First-principles data

| compound | symmetry | system | functional | remark | result |
|---|---|---|---|---|---|
| Hf2Pd3Ag | P4mm | - | r2SCAN+SOC | - | density of states within about 0.2 eV of the Fermi level 0.337 states/eV per atom |
| Nb3Au | Pm-3n | substitutional Bi on the Nb site, 1 in 24 | DFT (r2SCAN) | - | substitution energy 1.09 eV |
| NbMoSeTe3 | P3m1 | neutral Mo-on-Se antisite defect, 24-atom cell | rVV10 | - | density of states within about 0.4 eV of the Fermi level 0.286 states/eV per atom; net spin moment of the cell 0.000 μB; largest spin moment on one atom 0.000 μB |
| ScNiAl4(110) | P21/m | 3.8 Å film | BEEF-vdW | doubtful: it includes the strain energy of another functional's geometry | surface energy 1.64 J/m² |
| ordered Hg0.4Zn0.6Se | Cm | neutral Zn-on-Hg antisite defect, 30-atom cell | hybrid DFT (HSE06) | - | calculated widest gap near the Fermi level 1.214 eV; calculated gap between filled and empty levels 1.214 eV |
| TiWNi2Si2(010) | P21/m | 9.0 Å film | SevenNet-0 (machine-learned potential) | - | surface energy 2.01 J/m² |
| ScOI | - | Br substituting for I (2-fold site) in a sheet, 12.5% Br | DFT (PBEsol) | doubtful | ionization potential 5.74 eV |
| LuScCF2 | C2/m | - | hybrid DFT (HSE06) | - | mean distance from Sc to its 6 nearest neighbours 2.263 Å; mean distance from Lu to its 6 nearest neighbours 2.356 Å |
| LiNbO3-type LiUO3 | - | - | PBEsol+U | doubtful | calculated widest gap near the Fermi level 3.076 eV |
| Zr2TiN2 | C2/m | neutral N vacancy (next to 2 Ti and 4 Zr), 30-atom cell | DFT (r2SCAN) | - | mean outward shift of the defect site's first shell of neighbours 0.043 Å; largest shift of a host atom 0.174 Å |
| Cu2GeS3 | Imm2 | B substituting for Ge, 1 in 5 | DFT (r2SCAN) | - | density of states within about 0.4 eV of the Fermi level 0.225 states/eV per atom |
| RbCaBrI2 | P21/m | - | GAM | - | mean electronic relative permittivity 3.045; long-wavelength refractive index (mean over directions) 1.745 |
| Ag8P | I4/mmm | - | DFT (r2SCAN) | - | volume 17.1 Å³ per atom |
| Co7Cu | Imm2 | - | DFT (PBEsol) | - | lowest optical phonon at the zone centre (negative if imaginary) 106.0 cm⁻¹ |
| U2Ru2Sn(100) | P4/mbm | 11.2 Å film | DFT (r2SCAN) | - | density of states within about 0.2 eV of the Fermi level 1.765 states/eV per atom |
| MgLaZnIn2 | I-4m2 | - | BLYP | - | density of states within about 0.2 eV of the Fermi level 0.317 states/eV per atom |
| CuSiO3 | Pmma | - | rVV10 | not the ground state | largest spin moment on one atom 0.665 μB |
| VNbO4 | Pmma | substitutional Co on the vanadium site, 1 in 4 | optB88-vdW | doubtful: the moment doesn't fit the electron count, so bands are partly filled on this k-mesh | net spin moment of the cell 6.997 μB; largest spin moment on one atom 2.199 μB |
| La2PdGa | P4/mmm | (110) surface, 10.3 Å film | DFT (r2SCAN) | - | calculated band gap 0.00 eV |
| InAl2P2As(10-10) | P63mc | 6.9 Å film | hybrid DFT (HSE06) | - | ionization potential 5.35 eV |
| TaW4MoN6 | P3m1 | neutral W vacancy (site 1 of 4), 48-atom cell, from the pure elements | hybrid DFT (HSE06) | doubtful: it includes the strain energy of another functional's geometry | defect formation energy 0.32 eV |
| BaCeN2 | P63/mmc | (11-20) surface, 5.5 Å film | HISS | - | electron affinity 1.09 eV |
| MnRh3Zn4 | P4/mmm | neutral Mn vacancy, 32-atom cell | DFT (r2SCAN) | - | mean outward shift of the defect site's first shell of neighbours -0.053 Å; largest shift of a host atom 0.126 Å |
| TiCoPtAl | R3m | - | MS0 | - | largest spin moment on one atom 1.641 μB |
| YB6 | Pm-3m | substitutional Cr on the Y site, 1 in 4 | DFT (PBEsol) | - | density of states within about 0.4 eV of the Fermi level 0.151 states/eV per atom; spin polarisation near the Fermi level -1.23 %; net spin moment of the cell 2.85 μB; largest spin moment on one atom 2.929 μB |
| Pt3Ni4(11-20) | R3m | 4.0 Å film | DFT (r2SCAN) | - | mean distance to the nearest neighbour 2.451 Å; distance between the film's outermost nuclei 2.613 Å; shortest distance between two atoms 2.210 Å |
| Bi2InS4Cl(010) | C2/m | 3.9 Å film | r2SCAN+rVV10 | - | calculated band gap 2.67 eV |
| TiRhP | P31m | neutral Rh-on-Ti antisite, 27-atom cell | DFT (r2SCAN) | - | mean outward shift of the defect site's first shell of neighbours 0.003 Å; largest shift of a host atom 0.076 Å |
| 1T-NbTe2 | - | substitutional Ti on the Nb site, 1 in 9 | OFR2 | - | density of states within about 0.4 eV of the Fermi level 0.609 states/eV per atom |
| Sn5Ge10Si | P3m1 | neutral Li interstitial, 48-atom cell, from the pure elements | GAM | doubtful: it includes the strain energy of another functional's geometry | defect formation energy 0.53 eV |
| Y8NSe3S3 | R-3m | neutral interstitial N, 30-atom cell | hybrid DFT (HSE06) | - | density of states within about 0.4 eV of the Fermi level 0.343 states/eV per atom |
| MnSn4Te5 | I4 | neutral Te vacancy (next to 1 Mn and 5 Sn), 30-atom cell | DFT (PBEsol) | not the ground state | mean outward shift of the defect site's first shell of neighbours -0.601 Å; largest shift of a host atom 3.079 Å |